DFT results

Ru(0001) slab with an ordered (2×2) overlayer of O adatoms in threefold hcp positions (¼ monolayer), surface Ru atom (bonded to H and 9 Ru; 1.2 Å below the adsorbate-free surface's top heavy atom) beside the adsorbed product of the step NH3 → NH2* + H* (NH3 dissociates at a bond to H), surface coverage 0.99 nm⁻² by RPBE ΔSCF on r²SCAN+rVV10 geometries (remark: the product may have lower forms) -> Ru 3d5/2 core-level binding energy relative to EF (calibrated against one experimental peak) 279.54 eV, EB(Ru 3d5/2) − EB(substrate Ru 3d5/2) -0.45 eV